{"compound": "near-interface In_Al in an a-Al2O3/a-InGaZn4O7 stack", "system": "2.1 Å into the amorphous Al2O3 from interface 1, at a site bonded to 4 O, Fermi level at the VBM of amorphous InGaZn4O7, against tetragonal In and fcc Al", "method": "HSE", "remark": "one site in one model; a hybrid's energy for a metal is a doubtful reference; not checked against measurements", "defect formation energy in charge state 0 [eV]": 4.30}
{"compound": "single Cl-for-O substitution in a low-density model of amorphous InGaZnO4 at 4.75 g/cm³", "system": "O site whose first shell was Zn (1.95, 2.00, 2.05 Å) and In (2.06 Å), electron chemical potential at the CBM, atomic chemical potentials set by ½Cl2 and ½O2", "method": "HSE06 (relaxed in HSE06)", "remark": "a learned potential made the glass; not checked against measurements; one site in one model; includes a lasting rearrangement of the glass", "formation energy in charge state +1 [eV]": 1.46, "formation energy in charge state -1 [eV]": 1.67}
{"compound": "N occupying the oxygen site in amorphous 1:3:2 In-Ga-Zn oxide", "system": "O site, bond lengths before defect formation: 1.84 Å to Ga, 1.88 Å to Zn, 2.22 Å to In, ε_F at CBM, vs. ½N2 and ½O2", "method": "HSE06 (relaxed in HSE06)", "remark": "a learned potential made the glass; not checked against measurements, and a related check on crystals missed; one site in one model", "formation energy in charge state +1 [eV]": 6.25, "formation energy in charge state -1 [eV]": 3.06}
{"compound": "SiClF adsorbed on Si-terminated NbSi2(10-12)", "method": "r2SCAN+rVV10//rev-vdW-DF2", "remark": "the same calculation in rev-vdW-DF2 missed its lab check", "formation energy relative to HF(g), SiH4(g), HCl(g) and H2(g) [eV]": -2.61}
{"compound": "interstitial H atom in the vicinity of the a-SiO2/a-InGaZnO4 interface", "system": "0.6 Å into the amorphous SiO2 from interface 2, bonded to 1 O in charge +1 and to 1 In + 1 Zn in charge -1, E_F at the VBM of amorphous InGaZnO4, vs. H2 molecules", "method": "HISS", "remark": "one site in one model; includes a wider rearrangement of the stack; its depth differs with its charge; not checked against measurements", "defect formation energy in charge state -1 [eV]": 4.59}
{"compound": "Co/Si-terminated CoSi(100) with adsorbed CH3NH", "method": "optB88-vdW//rev-vdW-DF2", "remark": "the same calculation in rev-vdW-DF2 missed its lab check", "formation energy (gas-phase references: CH4, NH3, H2) [eV]": -0.16}
{"compound": "cyclo[C(CH)CCCCHCH](ads) on Ru(10-15)", "method": "r2SCAN+rVV10//rev-vdW-DF2", "remark": "the same calculation in rev-vdW-DF2 missed its lab check", "formation energy relative to CH4(g) and H2(g) [eV]": 8.09}
{"compound": "CHCHCHCHC adsorbed on Ru/Si-terminated CsCl-type RuSi(110)", "method": "RPBE//rev-vdW-DF2", "remark": "the same calculation in rev-vdW-DF2 missed its lab check; the surface itself rearranges", "formation energy relative to CH4(g) and H2(g) [eV]": 7.54}
{"compound": "adsorbed Al(N(CH3)2)(C2H5) on γ-TiAl(110) with Al termination", "method": "optB88-vdW//rev-vdW-DF2", "remark": "the same calculation in rev-vdW-DF2 missed its lab check", "formation energy (reference phases: Al(s), CH4(g), NH3(g), H2(g)) [eV]": 0.95}
{"compound": "Al(CH3)I* on Al-terminated Al3Ta(110)", "method": "RPBE//rev-vdW-DF2", "remark": "the same calculation in rev-vdW-DF2 missed its lab check", "formation energy (reference phases: Al(s), CH4(g), HI(g), H2(g)) [eV]": -0.83}
{"compound": "N-for-O substitution in amorphous In-Zn oxide with 1 In to every 2 Zn", "system": "O site with bond lengths of 1.96, 2.03 Å (O–Zn) and 2.06, 2.46 Å (O–In) before defect formation, ε_F at the CBM, μ = ½E(N2) and ½E(O2)", "method": "DD-PBE0", "remark": "a learned potential made the glass; not checked against measurements, and a related check on crystals missed; one site in one model", "formation energy in charge state +1 [eV]": 5.32, "formation energy in charge state -1 [eV]": 3.61}
{"compound": "N occupying the oxygen site in amorphous 3:2:1 In-Ga-Zn oxide", "system": "nearest neighbors of the original O atom: Ga (1.87 Å), Zn (2.04 Å), Zn (2.09 Å), In (2.10 Å), E_F = E_C, vs. ½N2 and ½O2", "method": "HISS", "remark": "a learned potential made the glass; not checked against measurements, and a related check on crystals missed; one site in one model", "formation energy in charge state -1 [eV]": 3.70}